Computed values

According to r2SCAN on HSE06 geometries, substitutional Hf on the Zr site complexed with substitutional C on the O site in baddeleyite (zirconium dioxide) (charge +3, spin 1/2, on the O site with 3 Zr at a mean 2.09 Å, about C1 symmetry, nucleus: O with 1 C at 1.39 Å and 3 Zr at 2.21 to 2.63 Å, 1.39 Å from the atom with the most spin) (remark: in a test radical the isotropic part was over 25% off the all-electron value) has an a_iso(¹⁷O) of -18.7 MHz and an electron–nuclear dipolar coupling constant T for ¹⁷O (A∥ = A_iso + 2T) of -13.9 MHz.
At the DFT-r2SCAN level, a recoiling B atom in boron nitride (BN) (F-43m, no. 216) (PKA coordinated by 4 N, 184-atom supercell, 0 K, recoil about 3° off [110] and 38° from the direction to a bonded neighbor, impact parameter 0.1 Å with the B atom 2.5 Å ahead, single trajectory, PKA energy 27.1 eV) (remark: not checked against measurements) shows a maximum potential energy along the trajectory relative to the perfect crystal of 22.25 eV.
According to ωB97M-V//ωB97X-D3(BJ), the gas-phase protolysis TiCpCl3 + CH3OH → Ti(CH3O)Cl3 + CpH has an Eckart tunneling correction factor for the highest transition state at 100 °C of 3.3, an Eckart tunneling correction factor for the highest transition state at 200 °C of 2, an Eckart tunneling correction factor for the highest transition state at 300 °C of 1.6 and an Eckart tunneling correction factor for the highest transition state at 400 °C of 1.4.
According to HSE06 ΔSCF on r2SCAN+rVV10 geometries, a Cl atom (no bond to the surface; accepting 3 H bonds from O; one of 2 alike) of reacted SiH2Cl2 (split into SiH2 (on O) and 2 × Cl (with no bond to the surface)) on hydroxylated (111) surface of MgO with a bridging OH coverage of 13.1 nm⁻² (adsorbed at an areal density of 1.09/nm²) (remark: its lab check passed, but had no case like this; other products may be lower) has a Cl 2p3/2 binding energy (referenced to the vacuum level of the adsorbate-free surface, calibrated to one measured line) of 200.03 eV.
At the rev-vdW-DF2//r2SCAN+rVV10 level, the reaction Ga* + F* + CH3OH(g) → Ga(OCH3)* + HF(g) at a top Ga atom (originally bonded to 3 N and 3 F) on (0001) surface of GaN with an F : top-Ga ratio of 3 : 4 (surface area of 1.40 nm² per cell) (remark: not checked against measurements; the polar slab has an unscreened field) shows a reaction energy of ligand uptake of -0.34 eV.
At the r2SCAN+rVV10 level, the reaction ZrCl4 → ZrCl3* + Cl* (dissociative adsorption) on bare β-Si3N4(0001) (in-plane supercell area of 1.50 nm²) (remark: other bonds change too; charges from the smooth valence density) shows a q_Bader of the atoms that came from the gas, at the transition state of -0.26 e.
According to r2SCAN+rVV10, the reaction O-Sn(OMe)3* + NH3 → O-Sn(NH2)(OMe)2* + MeOH (co-reactant's ligand exchange; following O-H* + Sn(OMe)4 → O-Sn(OMe)3* + MeOH; the grafted Sn is bonded to one O and one OH of the surface) on α-cristobalite SiO2(101) with 4.9 single silanols per nm² (1.63 nm² cell) has an E_HOMO − E_vac of the slab after the reaction step with any gaseous product removed of -6.91 eV, a slab LUMO energy relative to vacuum after the reaction step (any gaseous product removed) of -2.45 eV and a Δμ_⊥ per cell after the step vs. the surface before it (positive outward, any gas product removed) of 0.00 e Å.
According to r2SCAN ΔSCF on r2SCAN+rVV10 geometries, a C atom (bonded to H and 2 C, and to Co of the surface; one of 4 alike) of intact adsorbed CoCp2 on adsorbate-free Co(0001) (adsorbed at an areal density of 1.19/nm²) (remark: its lab check passed, but had no case like this; partly dissociated, with a bond stretched by over 18%; at best metastable, as a reacted form is lower) has a C 1s binding energy (referenced to the Fermi level, calibrated to one measured line) of 283.83 eV.
At the r2SCAN on r2SCAN+rVV10 geometries level, a C atom (bonded to 3 H and Si; one of 3 alike) of intact adsorbed SiMe3Cl on adsorbate-free Cu(100) (adsorbed at an areal density of 0.99/nm²) (remark: the hole is probably overscreened in this small cell) shows a Bader charge of C with the core hole (hole charge included) of -1.47 e and a Bader electrons gained by the adsorbate upon core-hole creation (overestimates the charge transfer) of 0.32.
At the ωB97M-V/SMD//B3LYP-D4 level, the third transition state in the aqueous cleavage of the Si-N bond of Si(OSiH3)(NH2)2-NHSiH3 (a cluster model of silicon oxynitride) by HF with H3PO4 (3 further explicit waters, etchant at 1 mol/L, its parts already together, associative path; at this point: Si-O forms) shows a bond order (Wiberg) of the Si–N linkage to the departing fragment of 0.73, an IAO net charge q(Si) of the central atom of 1.82 e, a q_IAO(leaving N) of -1.15 e and a bond order (Wiberg) of the nascent Si–O bond of 0.08.
At the r2SCAN+rVV10 on rev-vdW-DF2 geometries level, an ordered monolayer of the silanetriol C11H24O3Si (O-H* + R-Si(OH)3 → O-Si(OH)2R* + H2O, R = undec-10-enyl) on hydroxylated α-Al2O3(0001) slab with 15.3 bridging OH per nm² of surface (molecules packed at 5.11 per nm², 1 to a cell) (remark: this kind of calculation missed its lab check; such changes were mostly too negative; the silanes aren't cross-linked) shows a ΔΦ (vacuum level shift, no band bending) of 1.51 eV.
At the DFT-HSE06 level, antisite P on the In sublattice complexed with substitutional Mg on the In site in zincblende indium phosphide (F-43m, no. 216) (ground-state structure at each charge state q) shows a relaxation volume ΔV_rel of the 0 charge state of -14.1 Å3, a min. slope of formation energy vs. (001) biaxial tensile strain across orientational variants of the defect, charge 0 of 47 meV/%, a (dE_f/dε_∥)_max over orientations, (001) biaxial strain, tension positive, q = 0 of 65 meV/%, a dE_f/dε for uniaxial stress ∥ [110] (ε > 0 in tension, q = 0, min. over orientations) of -4 meV/% and a strain derivative of the defect formation energy for uniaxial stress along [110] (tensile strain positive), charge state 0, maximum over defect orientations of 61 meV/%.
At the rev-vdW-DF2 + harmonic transition-state theory level, inward migration of atomic hydrogen at the (10-11) surface of ruthenium (H coverage 10.6 nm⁻² (7 atoms/cell), the most weakly held adatom going from its lowest-energy surface site to its lowest-energy site at depth ≤2.15 Å, the rest remaining adsorbed, no tunneling) (remark: not checked against measurements; the saddle leads to a state with another adatom moved) shows a common logarithm of the first-order rate constant (s⁻¹) at 200 °C of -1.4, a common logarithm of the first-order rate constant (s⁻¹) at 300 °C of 1.1 and a common logarithm of the first-order rate constant (s⁻¹) at 400 °C of 2.9.
According to DD-RSH-CAM, substitutional Co on the Y site in YAG garnet (remark: this method missed its lab check on levels) has an emission FWHM at room temperature for electron capture in charge state 0 of 0.77 eV.
According to PBEsol on r2SCAN geometries, dissolved Zn in molybdenum mononitride (MoN) (Pnma, no. 62) (element-rich limits at μ_i = μ_i(pure element) or where a vacancy formation energy reaches zero, other compounds neglected) (remark: not checked against measurements; the perfect host can distort, which makes this less sure; this route is in doubt) has an activation energy for interstitial diffusion at equilibrium under Mo-rich conditions, referenced to the most stable site of 7.57 eV and an activation energy for interstitial diffusion at equilibrium under N-rich conditions, referenced to the most stable site of 8.64 eV.
At the ωB97M-V/SMD//B3LYP-D4 level, the aqueous cleavage of the In-O bond of In(OH)2(H2O)-OZn(OH)(H2O)2 (a cluster model of an oxide of In, Ga, Zn or Sn, such as IGZO or ITO) by HF with H3O⁺ (with 3 extra waters treated explicitly, 1 mol L⁻¹ preassembled etchant, metal first coordinates the incoming group) (remark: this method missed its lab check; the metal has fewer neighbors than in many solids, so may react far more easily than its film; the metal may hold too few waters; ωB97M-V's barriers on metals are below measured ones; forms with a further bridge, which can be much lower, were left out) shows a log₁₀(k_TST/s⁻¹) per bond (25 °C, [preassociated etchant] = 1 M) of 4.4.